First-principles data

[DFT-r2SCAN] cubic BAs, Cl_As (remark: this charge state isn't settled): shortest Cl–B bond length, q = 0 = 1.96 Å, off-center distance of the Cl dopant, charge state 0 = 0.36 Å